Calculated properties

Formula & Case & Functional & Remark & Result \\
\hline
In_P near the interface of pseudomorphic In$_{0.5}$Ga$_{0.5}$As on InP(001) & 2.1 Å deep in InP, measured from interface 1, 4-fold coordinated by In & TASK & one site in one model; shallow levels aren't counted & thermodynamically stable charge state for E$_F$ at the In$_{0.5}$Ga$_{0.5}$As valence band maximum 1 e; lowest-energy charge state with the Fermi level at the In$_{0.5}$Ga$_{0.5}$As CBM -1 e \\
hydroxylated m-HfO$_2$(001) with 7.6 bridging OH/nm² & band of the O-H stretch of hydrogen-bonded OH bonded to two Hf (the highest in wavenumber of 3 such; one mode per cell) at the reacting site before the step O-H* + (O)2HfCl2* → (O)3HfCl* + HCl (earlier: HfCl4 binds at O-H and loses Cl as HCl, then the grafted group loses Cl as HCl to another O-H; one surface proton had also moved), lateral cell size 1.1 nm² & r2SCAN+rVV10 & such values missed their lab check in r2SCAN+rVV10 & wave number (harmonic) 3356 cm^-1; harmonic frequency with H replaced by D 2444 cm^-1 \\